NiAs-type IrSn [P6₃/mmc, hexagonal] was studied in PBEsol+SOC, where its ⟨v_F²⟩^(1/2) equals 0.76 ×10⁶ m/s, its electron–phonon coupling-weighted log-average phonon energy ħω_log equals 9.3 meV, its α²F(ω)/ω-weighted RMS phonon energy equals 12 meV, its product λ⟨ω²⟩ of electron-phonon coupling strength and mean-square phonon energy equals 56 meV², its phonon energy at which the cumulative electron-phonon coupling λ(ω) reaches half its total equals 9.1 meV and its highest phonon energy ħω_max equals 26 meV.
Zr₂NiP [P2₁/m, monoclinic] was studied in r2SCAN, where its ⟨v_F²⟩^(1/2) equals 0.33 ×10⁶ m/s, its electron–phonon coupling-weighted log-average phonon energy ħω_log equals 20 meV, its α²F(ω)/ω-weighted RMS phonon energy equals 22 meV, its product λ⟨ω²⟩ of electron-phonon coupling strength and mean-square phonon energy equals 170 meV², its phonon energy at which the cumulative electron-phonon coupling λ(ω) reaches half its total equals 19 meV and its highest phonon energy ħω_max equals 45 meV.
Within PBEsol+SOC, LaPtSi₂ [Cmcm, orthorhombic] is found to have a ⟨v_F²⟩^(1/2) of 0.59 ×10⁶ m/s, an electron–phonon coupling-weighted log-average phonon energy ħω_log of 19 meV, an α²F(ω)/ω-weighted RMS phonon energy of 24 meV, a product λ⟨ω²⟩ of electron-phonon coupling strength and mean-square phonon energy of 220 meV², a phonon energy at which the cumulative electron-phonon coupling λ(ω) reaches half its total of 20 meV and a highest phonon energy ħω_max of 47 meV.